Simulation summary

Bi on Ta's site in amorphous Ta2N, mean over sites; RPBE on r2SCAN geometries (remark: not checked against measurements; a learned potential made the glass; only 1 site gave a value; sites were chosen for an easy hop of the host's atom); migration energy for exchange with a neighbouring Ta vacancy 0.89 eV